Computed values

Q: What does rev-vdW-DF2 give for BaLa$_2$Nb$_2$O$_9$ (space group I4/mmm)?
A: The V/N is 14.1 A^3/atom.

Task: estimate the PET-OMAD-S+D3(BJ) (machine-learned potential) result for RbKTiCl$_6$ (space group I$\bar{4}$).
Answer: lowest zone-center optical phonon frequency (negative if imaginary) 34.62 cm-1

Task: estimate the MACE-MPA-0 (machine-learned potential) result for AgMgInTe$_3$ (space group Cm).
Answer: lowest zone-center optical phonon frequency (negative if imaginary) 29.25 cm-1

Q: What does N12 give for Ba$_2$CuAgSb$_2$ (space group P$\bar{6}$m2) ([11$\bar{2}$0] axis strained uniaxially by -1%)?
A: The V/N is 29.3 A^3/atom.

Task: estimate the EAM (force field) result for Ag7Cu (space group Cmmm).
Answer: polycrystalline shear modulus in the Voigt-Reuss-Hill approximation 32.87 GPa, E$_{Hill}$ 89.75 GPa, Hill-averaged Poisson ratio 0.365, longitudinal wave velocity of the polycrystalline aggregate 3.885 km s⁻¹, shear sound speed (polycrystalline) 1.790 km s⁻¹ and Θ$_D$ (elastic) 235.6 K

Q: What does HSE06 give for CsCN (space group Pmmn)?
A: The Θ$_D$ (elastic) is 108.8 K.

Task: estimate the PET-OMAD-S (machine-learned potential) result for Nb$_4$Ga$_2$BC (space group P312).
Answer: ΔE$_f$ -0.56 eV per atom

Task: estimate the GGA-PBEsol result for CaMn2O5 (space group Pmmn) (remark: not the ground state).
Answer: DOS near E$_F$ (about ±0.4 eV) 0.219 states/eV per atom, spin polarization P close to the Fermi level 72.64 % and maximum atom-resolved spin moment 2.600 μB